At the DFT (r2SCAN) level, Ag6SnF12 (No. 148) shows an average phonon wavenumber of 188 cm⁻¹, a first-moment Debye temperature of 361 K, a largest gap in the vibrational density of states (VDOS) of 72 cm⁻¹, a zero-point energy of 35.0 meV per atom and a specific heat at constant volume at 298 K of 0.434 kJ/(kg K).

At the DFT (r2SCAN) level, Sr6ZrO8 (Fm-3m) shows an average vibrational frequency of the strontium atoms of 144 cm⁻¹, an average vibrational frequency of the zirconium atoms of 225 cm⁻¹ and an average vibrational frequency of the oxygen atoms of 346 cm⁻¹.

According to r²SCAN+U, Ba3MgMo2O9 (C2) has an average vibrational frequency of the barium atoms of 110 cm⁻¹, an average vibrational frequency of the magnesium atoms of 299 cm⁻¹, an average vibrational frequency of the molybdenum atoms of 260 cm⁻¹ and an average vibrational frequency of the oxygen atoms of 394 cm⁻¹.

According to DFT (r2SCAN), Ba2CuZnO2Se2 (P3m1) has an average vibrational frequency of the barium atoms of 98 cm⁻¹, an average vibrational frequency of the copper atoms of 124 cm⁻¹, an average vibrational frequency of the zinc atoms of 145 cm⁻¹, an average vibrational frequency of the oxygen atoms of 344 cm⁻¹ and an average vibrational frequency of the selenium atoms of 124 cm⁻¹.

According to DFT (r2SCAN), Cu2CdSnSeS3 (No. 8) has an average vibrational frequency of the copper atoms of 109 cm⁻¹, an average vibrational frequency of the cadmium atoms of 97 cm⁻¹, an average vibrational frequency of the tin atoms of 140 cm⁻¹, an average vibrational frequency of the selenium atoms of 153 cm⁻¹ and an average vibrational frequency of the sulfur atoms of 256 cm⁻¹.

At the r²SCAN+rVV10 level, Y2SiCl2 (No. 164) shows an average phonon wavenumber of 175 cm⁻¹, a first-moment Debye temperature of 336 K, a largest gap in the vibrational density of states (VDOS) of 10 cm⁻¹, a zero-point energy of 32.6 meV per atom and a specific heat at constant volume at 298 K of 0.421 kJ/(kg K).

At the DFT (r2SCAN) level, Y3InO (Pm-3m) shows an average vibrational frequency of the yttrium atoms of 139 cm⁻¹, an average vibrational frequency of the indium atoms of 104 cm⁻¹ and an average vibrational frequency of the oxygen atoms of 342 cm⁻¹.

According to DFT (r2SCAN), ZnRh2O4 (Fd-3m) has an average vibrational frequency of the zinc atoms of 179 cm⁻¹, an average vibrational frequency of the rhodium atoms of 264 cm⁻¹ and an average vibrational frequency of the oxygen atoms of 497 cm⁻¹.

According to r²SCAN+U+rVV10, C4H6Mn2O6 (P21/c) has an average vibrational frequency of the manganese atoms of 184 cm⁻¹, an average vibrational frequency of the hydrogen atoms of 1636 cm⁻¹, an average vibrational frequency of the carbon atoms of 895 cm⁻¹ and an average vibrational frequency of the oxygen atoms of 461 cm⁻¹.

According to r²SCAN+rVV10, SrSe2F10 (C2/c) has an average vibrational frequency of the strontium atoms of 112 cm⁻¹, an average vibrational frequency of the selenium atoms of 264 cm⁻¹ and an average vibrational frequency of the fluorine atoms of 303 cm⁻¹.

According to DFT (r2SCAN), Zr11Os4 (Fm-3m) has an average vibrational frequency of the zirconium atoms of 149 cm⁻¹ and an average vibrational frequency of the osmium atoms of 111 cm⁻¹.

At the r²SCAN+rVV10 level, KSmS2 (No. 166) shows an average vibrational frequency of the potassium atoms of 129 cm⁻¹, an average vibrational frequency of the samarium atoms of 110 cm⁻¹ and an average vibrational frequency of the sulfur atoms of 217 cm⁻¹.

At the DFT (r2SCAN) level, gadolinium monophosphide (No. 225) shows an average vibrational frequency of the gadolinium atoms of 111 cm⁻¹ and an average vibrational frequency of the phosphorus atoms of 250 cm⁻¹.

According to r²SCAN+rVV10, Cu2Ga2Te3S (No. 5) has an average vibrational frequency of the copper atoms of 126 cm⁻¹, an average vibrational frequency of the gallium atoms of 166 cm⁻¹, an average vibrational frequency of the tellurium atoms of 122 cm⁻¹ and an average vibrational frequency of the sulfur atoms of 267 cm⁻¹.

At the DFT (r2SCAN) level, EuSnSbO6 (No. 149) shows an average vibrational frequency of the europium atoms of 123 cm⁻¹, an average vibrational frequency of the tin atoms of 212 cm⁻¹, an average vibrational frequency of the antimony atoms of 239 cm⁻¹ and an average vibrational frequency of the oxygen atoms of 446 cm⁻¹.

At the DFT (r2SCAN) level, CdSiN2 (No. 122) shows an average vibrational frequency of the cadmium atoms of 129 cm⁻¹, an average vibrational frequency of the silicon atoms of 518 cm⁻¹ and an average vibrational frequency of the nitrogen atoms of 607 cm⁻¹.

According to r²SCAN+rVV10, gold monosulfide (No. 12) has an average phonon wavenumber of 195 cm⁻¹, a first-moment Debye temperature of 374 K, a largest gap in the vibrational density of states (VDOS) of 112 cm⁻¹, a zero-point energy of 36.3 meV per atom and a specific heat at constant volume at 298 K of 0.197 kJ/(kg K).

According to DFT (r2SCAN), Cu5O2(PO4)2 (P-1) has an average vibrational frequency of the copper atoms of 195 cm⁻¹, an average vibrational frequency of the phosphorus atoms of 625 cm⁻¹ and an average vibrational frequency of the oxygen atoms of 502 cm⁻¹.

According to r²SCAN+U, NiMn4O8 (C2/m) has an average vibrational frequency of the nickel atoms of 212 cm⁻¹, an average vibrational frequency of the manganese atoms of 309 cm⁻¹ and an average vibrational frequency of the oxygen atoms of 477 cm⁻¹.

According to DFT (r2SCAN), Ag6SiO4(SO4) (No. 141) has an average vibrational frequency of the silver atoms of 101 cm⁻¹, an average vibrational frequency of the silicon atoms of 539 cm⁻¹, an average vibrational frequency of the sulfur atoms of 652 cm⁻¹ and an average vibrational frequency of the oxygen atoms of 470 cm⁻¹.

At the DFT (r2SCAN) level, CsZn4As3 (No. 123) shows an average phonon wavenumber of 121 cm⁻¹, a first-moment Debye temperature of 232 K, a largest gap in the vibrational density of states (VDOS) of 10 cm⁻¹, a zero-point energy of 22.5 meV per atom and a specific heat at constant volume at 298 K of 0.311 kJ/(kg K).

According to DFT (r2SCAN), YScO2Se (No. 11) has an average vibrational frequency of the yttrium atoms of 183 cm⁻¹, an average vibrational frequency of the scandium atoms of 267 cm⁻¹, an average vibrational frequency of the oxygen atoms of 442 cm⁻¹ and an average vibrational frequency of the selenium atoms of 126 cm⁻¹.

According to DFT (r2SCAN), (H3O)LiSO4 (Pna21) has an average vibrational frequency of the lithium atoms of 387 cm⁻¹, an average vibrational frequency of the hydrogen atoms of 1610 cm⁻¹, an average vibrational frequency of the sulfur atoms of 683 cm⁻¹ and an average vibrational frequency of the oxygen atoms of 494 cm⁻¹.

At the DFT (r2SCAN) level, La6Mg22Al (No. 225) shows an average vibrational frequency of the lanthanum atoms of 72 cm⁻¹, an average vibrational frequency of the magnesium atoms of 187 cm⁻¹ and an average vibrational frequency of the aluminum atoms of 156 cm⁻¹.

At the DFT (r2SCAN) level, CuGaF6 (No. 148) shows an average vibrational frequency of the copper atoms of 287 cm⁻¹, an average vibrational frequency of the gallium atoms of 248 cm⁻¹ and an average vibrational frequency of the fluorine atoms of 329 cm⁻¹.

According to r²SCAN+rVV10, Ta2Se (P4/nmm) has an average vibrational frequency of the tantalum atoms of 136 cm⁻¹ and an average vibrational frequency of the selenium atoms of 164 cm⁻¹.

According to r²SCAN+rVV10, Ba2ZnSnS5 (No. 36) has an average vibrational frequency of the barium atoms of 91 cm⁻¹, an average vibrational frequency of the zinc atoms of 143 cm⁻¹, an average vibrational frequency of the tin atoms of 127 cm⁻¹ and an average vibrational frequency of the sulfur atoms of 221 cm⁻¹.

According to DFT (r2SCAN), AgAlCr4S8 (No. 216) has an average vibrational frequency of the silver atoms of 100 cm⁻¹, an average vibrational frequency of the aluminum atoms of 306 cm⁻¹, an average vibrational frequency of the chromium atoms of 232 cm⁻¹ and an average vibrational frequency of the sulfur atoms of 275 cm⁻¹.

According to r²SCAN+rVV10, Ag2In2TeSe3 (No. 5) has an average vibrational frequency of the silver atoms of 74 cm⁻¹, an average vibrational frequency of the indium atoms of 120 cm⁻¹, an average vibrational frequency of the tellurium atoms of 111 cm⁻¹ and an average vibrational frequency of the selenium atoms of 146 cm⁻¹.

According to DFT (r2SCAN), half-Heusler ErAuPb has an average phonon wavenumber of 95 cm⁻¹, a first-moment Debye temperature of 183 K, a largest gap in the vibrational density of states (VDOS) of 0 cm⁻¹, a zero-point energy of 17.7 meV per atom and a specific heat at constant volume at 298 K of 0.128 kJ/(kg K).

At the DFT (r2SCAN) level, BaZn5 (No. 63) shows an average vibrational frequency of the barium atoms of 83 cm⁻¹ and an average vibrational frequency of the zinc atoms of 130 cm⁻¹.

According to DFT (r2SCAN), CuZn2(AsO4)2 (P-1) has an average vibrational frequency of the copper atoms of 208 cm⁻¹, an average vibrational frequency of the zinc atoms of 174 cm⁻¹, an average vibrational frequency of the arsenic atoms of 328 cm⁻¹ and an average vibrational frequency of the oxygen atoms of 473 cm⁻¹.